crystal  symmetry  case  method  result
cubic AgCd  Pm-3m  -  RPBE  average DOS within approximately ±0.2 eV of the Fermi level 0.273 states/eV per atom; average Fermi velocity 14.26 10⁵ m/s; direction-averaged Drude plasma frequency 8.820 eV; ρ_0λ averaged over transport directions 9.467 10⁻¹⁶ Ω m²
PtTe  P-6m2  on the lattice of ZrTe  GGA-PBE  average DOS within approximately ±0.2 eV of the Fermi level 0.693 states/eV per atom; average Fermi velocity 4.687 10⁵ m/s
tetragonal LaC2  I4/mmm  on the lattice of CaC2  GGA-PBEsol  average DOS within approximately ±0.2 eV of the Fermi level 0.297 states/eV per atom; average Fermi velocity 7.970 10⁵ m/s
body-centered tetragonal In  -  at 2 GPa  r²SCAN+rVV10  average DOS within approximately ±0.2 eV of the Fermi level 0.371 states/eV per atom; average Fermi velocity 17.32 10⁵ m/s